Computed values

formula; symmetry; system; functional; remark; result
V7Rh; I4/mmm; -; SevenNet-0 (machine-learned potential); -; volume 13.6 Å³/atom
Sr2MgAl7; P-4m2; Si atom occupying an Al lattice site (site 3 of 5), site fraction 1/28; MS-PBEl; doubtful: it includes the strain energy of another functional's geometry; substitution energy 0.38 eV
La2ZnIn; P4/mmm; neutral vacant In site, 32-atom simulation cell, with respect to the elemental phases; vdW-DF; doubtful: it includes the strain energy of another functional's geometry; defect formation energy 1.35 eV
δ′-dititanium nitride; I4_1/amd; Nb atom occupying a Ti lattice site, Nb doping level: 5%; DFT (r2SCAN); -; "lattice constant a 4.140 Å; lattice constant c 8.849 Å; mean distance from the doped site to its 3 nearest neighbours 2.145 Å; change in volume per atom 0.483 %"
Cs2CuMnI2Cl4; Fmmm; -; M06-SX; -; largest spin moment on one atom 4.527 μB
purple plague (AuAl2); -; Cd atom occupying an Au lattice site, site fraction 1/8; PET-OMat-S (machine-learned potential); -; substitution energy 1.97 eV
Sc2NiGa; P4/mmm; -; DFT (r2SCAN); -; volume 17.2 Å³/atom
CaBiO2I(100) surface; I4mm; 4.0 Å thin film; DFT (r2SCAN); -; ionization energy 5.79 eV
InAl5As6; P-4m2; Se atom occupying an As lattice site (site 2 of 3), site fraction 1/12; WC; -; "theoretical widest gap near the Fermi level 0.910 eV; theoretical gap between filled and empty levels 0.000 eV"
Hf4SiN3; P63/mmc; neutral He interstitial, 64-atom cell; DFT (r2SCAN); -; density of states within about 0.4 eV of the Fermi level 0.341 states/eV per atom
CeRuAsO(100) surface; P4/nmm; 4.1 Å thin film; r²SCAN+SOC; -; net moment 0.26 μB/atom
Ag2TeI6; P-31m; sheet, 2 layers; DFT (r2SCAN); -; electron affinity 4.33 eV
Ga14Al2SiAs15; C2; -; DFT (r2SCAN); -; "lattice constant a 15.96 Å; lattice constant b 11.35 Å; lattice constant c 8.966 Å"
AgS2; Cc; Cl atom occupying a S lattice site (site 3 of 4), site fraction 1/32; DD-r²SCANH; doubtful; theoretical widest gap near the Fermi level 1.406 eV
BaTaRuAs2; I-4m2; Sn substituting for As, 1 in 10; PET-OMAD-S (machine-learned potential); -; substitution energy 1.43 eV
monoclinic europium orthoniobate; -; Hf atom occupying a Eu lattice site, site fraction 1/4; DFT-PBEsol; -; "lattice constant a 7.584 Å; lattice constant b 10.95 Å; lattice constant c 5.297 Å; mean distance from the doped site to its 8 nearest neighbours 2.211 Å; change in volume per atom -2.225 %"